First-principles data

| Crystal | System | Method | Remark | Result |
|---|---|---|---|---|
| BHN(CH3)2(ads) → BN(CH3)2(ads) + H(ads) on the Mo(321) surface | - | r2SCAN+rVV10//rev-vdW-DF2 | the same calculation in rev-vdW-DF2 missed its lab check | activation barrier from the adsorbed reactant 0.15 eV |
| SiCl2(CH3)2(ads) → SiCl(CH3)2(ads) + Cl(ads) on the Cu(111) surface | - | rev-vdW-DF2 | this method missed its lab check | activation barrier from the adsorbed reactant 0.89 eV; energy of the transition state relative to the gas-phase reactant 0.47 eV |
| reaction Rh(C2H4)(acac)* → Rh(acac)* + C2H4* on Rh(211) | acac: acetylacetonate | RPBE//rev-vdW-DF2 | - | activation barrier from the adsorbed reactant 0.57 eV |
| reaction Al(iPr-amd)Cl2* → AlCl2* + iPr-amd* on Al-terminated θ-CuAl2(001) | iPr-amd: N,N'-diisopropylacetamidinate | rev-vdW-DF2 | this method missed its lab check | activation barrier from the adsorbed reactant 0.94 eV; energy of the transition state relative to the gas-phase reactant -0.36 eV |
| bond scission in adsorbed CH3NH yielding CH2NH* + H* on the Si/Ti-terminated (131) plane of the C54 polymorph of TiSi2 (Miller indices for a < b < c) | - | rev-vdW-DF2 | this method missed its lab check; the barrier may be too low, as DFT didn't follow the whole path | activation barrier from the adsorbed reactant 1.02 eV |
| the reaction Ti(NH)Br* → Ti(NH)* + Br* on N/Ti-terminated TiN(100) | - | RPBE//rev-vdW-DF2 | the top lies below the separated reactants or products | activation barrier from the adsorbed reactant 1.30 eV |
| BH2OH(ads) → BHOH(ads) + H(ads) on the Ru(0001) surface | - | RPBE//rev-vdW-DF2 | the top lies below the separated reactants or products | activation barrier from the adsorbed reactant -0.05 eV; energy of the transition state relative to the gas-phase reactant -1.40 eV |
| CH2CH(ads) → CH2C(ads) + H(ads) on the W(110) surface | - | r2SCAN+rVV10//rev-vdW-DF2 | the same calculation in rev-vdW-DF2 missed its lab check | activation barrier from the adsorbed reactant 0.78 eV |
| elementary step cyclo[CH(SiI)CHCHCHCH]* → cyclo[CH(Si)CHCHCHCH]* + I* over Si-terminated PtSi(011) (lattice parameters b < a < c) | - | rev-vdW-DF2 | this method missed its lab check; the saddle has no imaginary mode on a rigid slab | activation barrier from the adsorbed reactant 0.45 eV |
| the reaction CHCO* → CH* + CO* on Ir(111) | - | r2SCAN+rVV10//rev-vdW-DF2 | the same calculation in rev-vdW-DF2 missed its lab check | activation barrier from the adsorbed reactant 0.37 eV |
| SiOC(CH3)(CHC(CH3)(O))* → acac* + Si* on the Ni(111) surface | acac: acetylacetonate | r2SCAN+rVV10//rev-vdW-DF2 | the same calculation in rev-vdW-DF2 missed its lab check | activation barrier from the adsorbed reactant 0.68 eV |
| reaction AlH3(N(CH3)3)* → AlH3* + N(CH3)3* on Al-terminated γ-TiAl(110) | - | r2SCAN+rVV10//rev-vdW-DF2 | the same calculation in rev-vdW-DF2 missed its lab check; the slab's lower magnetic state isn't used | activation barrier from the adsorbed reactant 1.14 eV; energy of the transition state relative to the gas-phase reactant -1.02 eV |
| the reaction AlI* → Al* + I* on Al/Co-terminated CoAl(110) | - | rev-vdW-DF2 | this method missed its lab check; an earlier saddle may be higher | activation barrier from the adsorbed reactant 0.39 eV; energy of the transition state relative to the gas-phase reactant -2.69 eV |
| surface reaction CH2C(O)CHC(C)O_ads → CH2C(O)CHCO_ads + C_ads over Co(0001) | - | RPBE//rev-vdW-DF2 | - | activation barrier from the adsorbed reactant 0.91 eV |
| CH2CN* → CH2* + CN* on Si-terminated TaSi2(10-12) | - | optB88-vdW//rev-vdW-DF2 | the same calculation in rev-vdW-DF2 missed its lab check; the surface itself rearranges | activation barrier from the adsorbed reactant 0.39 eV |
| acetylacetonate detachment step Al(C5H7O2)I* → AlI* + C5H7O2* on Al3Sc(111) (Al/Sc-terminated) | acac: acetylacetonate | RPBE//rev-vdW-DF2 | DFT didn't follow the whole path | activation barrier from the adsorbed reactant 0.92 eV |
| reaction Co(tmeda)Cl* → CoCl* + tmeda* on Si-terminated CoSi2(111) | tmeda: tetramethylethylenediamine | r2SCAN+rVV10//rev-vdW-DF2 | the same calculation in rev-vdW-DF2 missed its lab check; only an estimate, as no saddle converged | activation barrier from the adsorbed reactant 0.37 eV |
| the reaction SiCl2OCH(CH2N(CH3)2)(CH3)* → SiClOCH(CH2N(CH3)2)(CH3)* + Cl* on Ni-terminated δ-Ni2Si(100) (axes b < a < c) | - | RPBE//rev-vdW-DF2 | - | activation barrier from the adsorbed reactant 0.23 eV |
| elementary step SiHI3* + * → SiI3* + H* on tetragonal WSi2(112) with Si termination | - | RPBE//rev-vdW-DF2 | a pose with a barely broken bond is lower; further bonds break past the saddle; the reactant is unbound in this method, so this means little | activation barrier from the adsorbed reactant 0.27 eV |
| the reaction CH3C(CH2)N* → CH3C(CH)N* + H* on Si-terminated hexagonal MoSi2(10-11) | - | rev-vdW-DF2 | this method missed its lab check | activation barrier from the adsorbed reactant 0.91 eV |
| CCCC(ads) → CCC(ads) + C(ads) on mixed-terminated (Al/Ni) NiAl(110) | - | optB88-vdW//rev-vdW-DF2 | the same calculation in rev-vdW-DF2 missed its lab check | activation barrier from the adsorbed reactant 1.59 eV |
| CH3C(C)OH* → CH3C(C)O* + H* on Ru/Si-terminated RuSi(110) with the CsCl structure | - | r2SCAN+rVV10//rev-vdW-DF2 | the same calculation in rev-vdW-DF2 missed its lab check | activation barrier from the adsorbed reactant 0.67 eV |
| dissociation of adsorbed Al(N(CH3)2)3Br into adsorbed Al(N(CH3)2)3 and Br on Al-terminated Al3Ti(110) | - | optB88-vdW//rev-vdW-DF2 | the same calculation in rev-vdW-DF2 missed its lab check | activation barrier from the adsorbed reactant 0.77 eV |
| the reaction Ni(CH2CHCH2)(Cp)* → Ni(CH2CCH2)(Cp)* + H* on Si-terminated NiSi2(111) | - | optB88-vdW//rev-vdW-DF2 | the same calculation in rev-vdW-DF2 missed its lab check; only an estimate, as no saddle converged | activation barrier from the adsorbed reactant 1.04 eV; energy of the transition state relative to the gas-phase reactant -0.80 eV |
| MoO2(NH3)Cl2_ads → MoO2Cl2_ads + NH3_ads on Mo2N(001) (β phase, Mo/N surface termination) | - | r2SCAN+rVV10//rev-vdW-DF2 | the same calculation in rev-vdW-DF2 missed its lab check | activation barrier from the adsorbed reactant 0.98 eV |
| reaction AlCpI* → Al(Cp)* + I* on Al/Ir-terminated IrAl(110) | - | r2SCAN+rVV10//rev-vdW-DF2 | the same calculation in rev-vdW-DF2 missed its lab check; the saddle has no imaginary mode on a rigid slab; close to its periodic image, so may depend on the cell's size | activation barrier from the adsorbed reactant 0.66 eV |
| Rh(CH3)(PF3)2* → Rh(PF3)2* + CH3* on Al/Rh-terminated RhAl(110) | - | RPBE//rev-vdW-DF2 | - | activation barrier from the adsorbed reactant 0.15 eV |
| the reaction CH3CHC* → CH2CHC* + H* on Al-terminated Al3Ta(110) | - | rev-vdW-DF2 | this method missed its lab check | activation barrier from the adsorbed reactant 1.36 eV |
| CoI2* → CoI* + I* on Co/Si-terminated CoSi(100) | - | RPBE//rev-vdW-DF2 | - | activation barrier from the adsorbed reactant 0.56 eV |
| TaNBr3_ad → TaBr3_ad + N_ad on TaN(10-11) (ε phase, N termination) | - | r2SCAN+rVV10//rev-vdW-DF2 | the same calculation in rev-vdW-DF2 missed its lab check; the saddle has no imaginary mode on a rigid slab; the barrier may be too low, as DFT didn't follow the whole path | activation barrier from the adsorbed reactant 1.85 eV |
| the reaction SiH3SiH2SiH2* → SiH3SiH2* + SiH2* on Si-terminated NbSi2(10-12) | - | RPBE//rev-vdW-DF2 | - | activation barrier from the adsorbed reactant 0.26 eV |